alpha-quartz SiO2 (P3221), Mg on Si's site next to P on Si's site, charge 0, spin 1/2, about C1 symmetry, nucleus: O with 1 Si at 1.58 Å and 1 Mg at 1.86 Å, 2.81 Å from the atom with the most spin | r2SCAN on HSE06 geometries (remark: HSE06, which gave the structure, may spread the hole too far; in a test radical the isotropic part was over 25% off the all-electron value) | isotropic ¹⁷O HFCC -27.5 MHz | ¹⁷O anisotropic HFCC A_aniso (A∥ = A_iso + 2A_aniso) -30.5 MHz
single interstitial Cu atom in a-La₂Hf₂O₇, q = -1 e, Fermi level in mid-gap, arithmetic mean over the global-minimum sites of the cells | r2SCAN meta-GGA (remark: not checked against measurements; a learned potential made the glass) | solution energy with respect to elemental bulk Cu 2.88 eV | insertion energy relative to an isolated Cu atom -1.02 eV
bare (100) face of TiN, surface Ti atom (bonded to 5 N; 0.2 Å below the surface's top heavy atom; one of 13 alike) | RPBE ΔSCF on r2SCAN+rVV10 geometries (remark: its lab check passed, but had no case like this; its calibration, in a metal, may not carry over) | Ti 2p3/2 binding energy (referenced to the Fermi level, calibrated to one measured line) 454.79 eV
MoOCl₄* on Si-terminated tetragonal MoSi₂(112) with O* preadsorbed at 12.1 nm⁻², supercell area of 1.24 nm² | rev-vdW-DF2 (remark: this method missed its lab check on clean surfaces; the surface itself rearranges; an adsorbed state may be short-lived; it may split as it lands; the layer has a lower arrangement that the search missed; may include a further rebuilding of the surface) | energy of adsorption (negative = exothermic) -1.84 eV
an isolated pair of neutral H and F atoms, lowest electronic state found, classical scattering by the repulsive part of the potential, by centre-of-mass energy | scalar-relativistic LDA (remark: not checked against measurements) | diffusion cross section at 100 eV 0.361 Å² | diffusion cross section at 300 eV 0.155 Å² | diffusion cross section at 1000 eV 0.0422 Å²
bare Ru(0001), dicarbonyl(cyclopentadienyl)(ethyl)ruthenium adsorbed on a full inhibitor layer of acetylacetone (enol) (bound by Hacac → C5H7O2* + ½ H2; 2.5 per nm²), 1.57 nm² cell | transition-state theory on r2SCAN+rVV10 (remark: not checked against measurements; with estimated vibrations) | molecular desorption activation energy from the local Arrhenius slope at 250 °C 0.70 eV | log10 of the pre-exponential factor for molecular desorption in s⁻¹ at 250 °C 17.9 | log10 of the rate constant for non-dissociative desorption in s⁻¹ at 150 °C 9.6 | log10 of the rate constant for non-dissociative desorption in s⁻¹ at 250 °C 11.2 | log10 of the rate constant for non-dissociative desorption in s⁻¹ at 350 °C 12.3
Si₃Ge (P-4m2) with a substitutional Ga concentration of 2.5×10²⁰/cm³ (2.08% of Ge lattice sites), ordered alloy, neutral dopants in a periodic supercell, undoped r2SCAN lattice parameters, without SOC | r2SCAN meta-GGA (remark: not checked against measurements) | number of delocalised holes introduced per dopant 1
gaseous AlH3(NH3), name: amminetrihydridoaluminium | binary-encounter-Bethe (BEB) theory on Hartree-Fock orbitals with an ωB97M-V threshold (remark: not checked against measurements) | maximum of the total ionization cross section σ_ion(E) for electron collisions 7.76 Å² | electron energy at the ionization cross section maximum 60 eV